Computed values

[HSE06+D3] Se12 Ti3 Zr1 [Cm, no. 8]: mean separation ⟨d⟩ between zirconium and its 8 closest neighbors = 2.743 Å, mean separation ⟨d⟩ between titanium and its 8 closest neighbors = 2.659 Å
[r2SCAN+D3(BJ)] I12 Nb2 Ti1 Zr1 [C2/m, no. 12]: mean separation ⟨d⟩ between zirconium and its 8 closest neighbors = 2.966 Å, mean separation ⟨d⟩ between titanium and its 8 closest neighbors = 2.906 Å